NiAs-type SnCu, (101̄0)-oriented surface, 7.1 Å thin film by PBE+D3(BJ) → surface formation energy 1.21 J m-2
Zr₄PtZn (No. 12), (100)-oriented surface, 5.4 Å thin film by PET-OMAD-S (machine-learned potential) → surface formation energy 2.07 J m-2
MgGePAs (No. 160), (112̄0)-oriented surface, 8.0 Å thin film by PET-OMat-S (machine-learned potential) → surface formation energy 0.31 J m-2
Sr3CrN3 (P63/m), (0001) surface, 13.1 Å film by DFT (PBE) (remark: doubtful) → surface formation energy 0.62 J m-2